Calculated properties

Within harmonic transition-state theory on optB88-vdW//rev-vdW-DF2, the reaction Rh(C2H5)(PF3)2* + H* → Rh(PF3)2* + C2H6* on the Rh(111) surface (remark: the same calculation in rev-vdW-DF2 missed its lab check on barriers) is found to have a log10 of the forward rate constant in s⁻¹ (200 °C, per site at unit coverages) of 5.7, a log10 of the forward rate constant in s⁻¹ (300 °C, per site at unit coverages) of 7.0, a log10 of the forward rate constant in s⁻¹ (400 °C, per site at unit coverages) of 7.9 and a log10 of the backward rate constant in s⁻¹ (300 °C, per site at unit coverages) of 6.0. the reaction Ru(chd)* + O* → Ru* + cyclo[CH(O)CH2CH2CHCHCH]* on Ru(0001) (chd: 1,3-cyclohexadiene) was studied in harmonic transition-state theory on optB88-vdW//rev-vdW-DF2 (remark: the same calculation in rev-vdW-DF2 missed its lab check on barriers), where its log10 of the forward rate constant in s⁻¹ (200 °C, per site at unit coverages) equals -10.8, its log10 of the forward rate constant in s⁻¹ (300 °C, per site at unit coverages) equals -6.9, its log10 of the forward rate constant in s⁻¹ (400 °C, per site at unit coverages) equals -4.1 and its log10 of the backward rate constant in s⁻¹ (300 °C, per site at unit coverages) equals 1.1. the reaction MoO(Cp)* → MoO* + (Cp)* on Mo(110) was studied in harmonic transition-state theory on RPBE//rev-vdW-DF2, where its log10 of the forward rate constant in s⁻¹ (200 °C) equals 3.2, its log10 of the forward rate constant in s⁻¹ (300 °C) equals 5.0, its log10 of the forward rate constant in s⁻¹ (400 °C) equals 6.2 and its log10 of the backward rate constant in s⁻¹ (300 °C, per site at unit coverages) equals 8.0. CH3CH(CH3)OH(a) → CH3CH(CH2)OH(a) + H(a) on the Ir(111) surface with a preadsorbed fluorine density of 11.6 atoms/nm² (surface cell area 1.03 nm²) was studied in harmonic transition-state theory on RPBE//rev-vdW-DF2 (remark: may be too fast, as any rise to the separated fragments isn't counted), where its log10 of the forward rate constant in s⁻¹ (200 °C) equals 6.4, its log10 of the forward rate constant in s⁻¹ (300 °C) equals 7.5 and its log10 of the forward rate constant in s⁻¹ (400 °C) equals 8.2. Within harmonic transition-state theory on optB88-vdW//rev-vdW-DF2, the reaction Al(N(CH3)2)(Me-amd)* → Al(Me-amd)* + N(CH3)2* on Al-terminated θ-CuAl2(001) (Me-amd: N,N'-dimethylacetamidinate) (remark: the same calculation in rev-vdW-DF2 missed its lab check on barriers) is found to have a log10 of the forward rate constant in s⁻¹ (200 °C) of 6.0, a log10 of the forward rate constant in s⁻¹ (300 °C) of 7.3, a log10 of the forward rate constant in s⁻¹ (400 °C) of 8.2 and a log10 of the backward rate constant in s⁻¹ (300 °C, per site at unit coverages) of 7.6.